DFT results

Calculations on C on Si's site next to a vacancy of O in alpha-quartz SiO2 [P3221] (net spin 0 μB at charge +2 and 1 μB at charge +1, in a metastable form at charge +2) with HISS (remark: one charge is never the lowest (negative U)) yield a mass-weighted displacement ΔQ between charge states +2 and +1 of 3.61 amu^½ Å and a peak atomic displacement for the +2/+1 charge-state pair of 0.60 Å.
With DFT-HSE06, we obtain for the C_Si–F_C pair in 4H-silicon carbide (Si at the h site, C at the k site, total moment 0 μB for q = +3 and 1 μB for q = +2, metastable geometry for q = +3) a mass-weighted displacement ΔQ between charge states +3 and +2 of 0.61 amu^½ Å and a peak atomic displacement for the +3/+2 charge-state pair of 0.06 Å.
With DFT-r2SCAN, we obtain for Mn on Ga's site in zinc-blende GaP [F-43m] (net spin 4 μB at charge 0 and 5 μB at charge -1) a mass-weighted displacement ΔQ between charge states 0 and -1 of 1.28 amu^½ Å and a peak atomic displacement for the 0/-1 charge-state pair of 0.05 Å.
With HISS, we obtain for Te on Si's site next to interstitial C in diamond cubic Si [Fd-3m] (net spin 1 μB at charge +1 and 0 μB at charge 0) a mass-weighted displacement ΔQ between charge states +1 and 0 of 1.04 amu^½ Å and a peak atomic displacement for the +1/0 charge-state pair of 0.11 Å.
Calculations on the Mn_Ga–Sn_Ga pair in wurtzite gallium nitride (N↑ − N↓ equivalent to 3 μB at q = +2 and 4 μB at q = +1) with HISS (remark: the pair isn't bound at some charges) yield a mass-weighted displacement ΔQ between charge states +2 and +1 of 1.42 amu^½ Å and a peak atomic displacement for the +2/+1 charge-state pair of 0.14 Å.
With DD-r2SCAN, we obtain for the Bi_Ga defect in cubic gallium arsenide (N↑ − N↓ equivalent to 1 μB at q = +1 and 0 μB at q = 0) a mass-weighted displacement ΔQ between charge states +1 and 0 of 1.38 amu^½ Å and a peak atomic displacement for the +1/0 charge-state pair of 0.05 Å.
Calculations on the Al_Zn–V_In pair in monoclinic IGZO [P2/m, No. 10] (ordered-cation cell, In site, coordination number 6 (O), d_avg = 2.19 Å, M = 1 μB (q = -1), M = 0 μB (q = -2)) with HISS yield a mass-weighted displacement ΔQ between charge states -1 and -2 of 3.15 amu^½ Å and a peak atomic displacement for the -1/-2 charge-state pair of 0.21 Å.